r2SCAN meta-GGA predicts that VNbO4 [I4_1md, No. 109] (non-spin-polarized) has a density of states within about 0.4 eV of the Fermi level of 0.634 states/eV per atom.
DFT-LDA gives Ru2NiAl3 [Pmmm, No. 47] (ε_[100] = +0.75%, uniaxial) a density of states within about 0.4 eV of the Fermi level of 0.371 states/eV per atom.
DFT (PBEsol) gives ZrTiN2 [P3m1] (+1% biaxial strain in the (0001) plane) a density of states within about 0.4 eV of the Fermi level of 0.359 states/eV per atom.
DFT (PBE) gives Sr2NbRuO6 [P4/mbm, No. 127] a density of states within about 0.4 eV of the Fermi level of 0.281 states/eV per atom, a spin polarisation near the Fermi level of -37.86 % and a largest spin moment on one atom of 0.749 μB.
DFT (PBE) gives Ta4GaTe4Se4 [F-43m, No. 216] (remark: doubtful) a density of states within about 0.4 eV of the Fermi level of 0.425 states/eV per atom.
DFT (PBEsol) predicts that PtPdAu2 [P2/m, No. 10] (ε_[100] = -0.75%, uniaxial) (remark: doubtful: the average over energy may be far from the value at the Fermi level itself, and can even change the other way) has a density of states within about 0.4 eV of the Fermi level of 0.643 states/eV per atom.
PBE+D3(BJ) gives W2V2S5Te3 [Cm, No. 8] ((100) biaxial strain, ε = +2.4%) a density of states within about 0.4 eV of the Fermi level of 0.441 states/eV per atom, an energy relative to the unstrained cell of 12.01 meV/atom and a mean in-plane stress, positive in tension of 4.289 GPa.
optB88-vdW predicts that AuCu9In2 [Cmmm, No. 65] (under an applied pressure of 6 GPa) has a density of states within about 0.4 eV of the Fermi level of 0.290 states/eV per atom.
DFT (PBE) predicts that CoCu3Al8 [C2] has a density of states within about 0.4 eV of the Fermi level of 0.395 states/eV per atom.
DFT (PBEsol) predicts that Ag5Au3Sb4 [Pmm2, No. 25] has a density of states within about 0.4 eV of the Fermi level of 0.356 states/eV per atom.
DFT-LDA predicts that Mo7CrN8 [Pmm2, No. 25] ((001) biaxial strain, ε = -1.2%) has a density of states within about 0.4 eV of the Fermi level of 0.450 states/eV per atom.
DFT (PBE) gives B7N4P3 [R3m, No. 160] a density of states within about 0.4 eV of the Fermi level of 0.039 states/eV per atom.
PBE+D3(BJ) predicts that Pt4S3Se3Te2 [Pm, No. 6] (ε_[100] = +1.5%, uniaxial) (remark: doubtful) has a density of states within about 0.4 eV of the Fermi level of 0.254 states/eV per atom.
SCAN gives TiNb3O8 [Immm, No. 71] (under an applied pressure of 4 GPa) a density of states within about 0.4 eV of the Fermi level of 0.337 states/eV per atom.
PBE+D3(BJ) gives GaB3N2P2 [Cm] (-2% biaxial strain in the (001) plane) a density of states within about 0.4 eV of the Fermi level of 0.092 states/eV per atom, an energy relative to the unstrained cell of 9.162 meV/atom and a mean in-plane stress, positive in tension of -6.903 GPa.
r2SCAN meta-GGA predicts that Te2SO9 [Cmmm] (at 4 GPa) has a density of states within about 0.4 eV of the Fermi level of 0.150 states/eV per atom.